Computed values

1. Al1 C3 W4 in P6_3/mmc: rev-vdW-DF2 (remark: doubtful: it includes the strain energy of another functional's geometry) energy of formation 0.13 eV/atom
2. SrAg2Al2 in I4/mmm: PBEsol energy of formation -0.25 eV/atom
3. As1 B1 Ga1 N1 in P3m1: rev-vdW-DF2 energy of formation -0.32 eV/atom
4. Al2 Co1 Cu1 in P4/mmm: PBE energy of formation -0.41 eV/atom
5. Al10 Ru1 Ti5 in P4mm: PBEsol energy of formation -0.45 eV/atom
6. Br1 Cs1 H1 Tl1 in P4mm: PBE+rVV10L (remark: doubtful: it includes the strain energy of another functional's geometry) energy of formation -0.64 eV/atom
7. Hf2CSi in R-3m: PBE energy of formation -0.75 eV/atom
8. H6 Mg1 Mn1 Sn2 in Amm2: PBEsol (remark: doubtful: it includes the strain energy of another functional's geometry) energy of formation 0.26 eV/atom
9. In3 Sb1 Se3 Te3 in Cm: PBE (remark: doubtful: it includes the strain energy of another functional's geometry) energy of formation -0.30 eV/atom
10. NaSH in P4/nmm: PET-OMAD-S+D3(BJ) (machine-learned potential) energy of formation -0.76 eV/atom; vs measured: NaSH (R-3m): formation enthalpy -238.9 kJ/mol, or -0.8253 eV/atom (298.15 K)
11. Cd1 Ge1 Na2 O4 in Pmm2: PBEsol energy of formation -1.42 eV/atom
12. ordered W0.5Mo0.5O3 in P4mm: r2SCAN energy of formation -2.17 eV/atom
13. Hf4 Mo1 Si8 W3 in Pm: PBEsol energy of formation -0.43 eV/atom
14. Al2 B4 N3 P3 in Amm2: r²SCAN+rVV10 energy of formation -0.40 eV/atom
15. As1 Ba1 Ni2 P1 in P4mm, spins ferromagnetic: TPSS (remark: doubtful: it includes the strain energy of another functional's geometry) energy of formation -0.63 eV/atom
16. Bi1 Ge1 S4 Sb1 in I-4m2: PBE energy of formation -0.18 eV/atom
17. Ba1 Cr2 O7 Y2 in C2/m: PBE+U energy of formation -3.18 eV/atom
18. TaAs in P63mc: r2SCAN energy of formation 0.22 eV/atom
19. Mg1 O6 Sn3 Zn2 in P4mm: r²SCAN+rVV10 energy of formation -1.54 eV/atom
20. As1 Cl1 Ta1 in R3m: LDA (remark: doubtful: it includes the strain energy of another functional's geometry) energy of formation -0.61 eV/atom
21. ordered WS0.75Se1.25 in Cm, Cm order with 40% unlike pairs: PBE+D3(BJ) energy of formation -0.70 eV/atom
22. O6 Pb2 Sn1 Ti1 in P4/mmm: SCAN (remark: doubtful: it includes the strain energy of another functional's geometry) energy of formation -2.09 eV/atom
23. O6 Sn1 Sr2 Zr1 in Fm-3m: PBE energy of formation -2.77 eV/atom
24. Cd2 S7 Se1 Zn6 in P3m1: PET-OMAD-S (machine-learned potential) energy of formation -0.74 eV/atom